Calculated properties

1. MoPt3Pd3 (P63/m), (0001) surface, 6.7 Å film: vdW-DF3-opt2 workfunction 5.53 eV
2. trigonal TiNb3C2P2 (11-20) (P3m1), t_film = 8.1 Å: LDA workfunction 4.17 eV
3. tetragonal MgSc3Ru2 (110) (P4/mmm), t_film = 6.8 Å: HISS workfunction 3.82 eV
4. tetragonal ZrRu2Si2 (100) (I4/mmm), t_film = 4.1 Å: r2SCAN+SOC workfunction 4.77 eV
5. Ca4PdIn (C2/c), (001) surface, 5.6 Å film: SOGGA workfunction 2.74 eV
6. trigonal Y3Sb2S (10-10) (P-3m1), t_film = 10.8 Å: HSE06 workfunction 3.35 eV
7. IrO2, (100) surface slab, approximately 9 Å thick, with S on the outermost O sites: r²SCAN workfunction 5.51 eV
8. Pt6Cu5Sb, (001) film, about 12 Å thick (on the ordered crystal's own axes), with Ag for the outermost Cu: r²SCAN workfunction 4.85 eV